Computed values

ordered Mg0.5Cd0.5C6 in P6/mmm / DFT (r2SCAN) (remark: doubtful) / density of states within about 0.4 eV of the Fermi level 0.133 states/eV per atom
SbB2N3 in C2/m / DFT-PBEsol (remark: doubtful) / computed band gap 0.42 eV
Zr2TiPtSi4 in Pm, -1% biaxial strain in the (001) plane / DFT (r2SCAN) / longest distance from Pt to its first shell of neighbours 2.599 Å / strain normal to the (001) plane 1.260 %
FeIn2S4 in Fd-3m, spins ferromagnetic / DFT-PBEsol / volume 20.7 Å³/atom
CoPtPdNi in P4mm / DFT-PBE / volume 13.4 Å³/atom
MgZn3O4 in P3m1 / DFT-PBE / lattice constant a 3.293 Å / lattice constant c 10.52 Å / density 4.782 g/cm³ / mean distance to the nearest neighbour 1.999 Å / shortest distance from Mg to its first shell of neighbours 1.985 Å / longest distance from Mg to its first shell of neighbours 2.000 Å
ZrTa3Si2 in Pmc21 / DFT (r2SCAN) (remark: doubtful: it includes the strain energy of another functional's geometry) / energy of formation -0.63 eV/atom
ZrMo3Fe3Ge6 in Cmm2 / PET-OMat-S (machine-learned potential) (remark: not the ground state) / lowest optical phonon at the zone centre (negative if imaginary) 85.11 cm⁻¹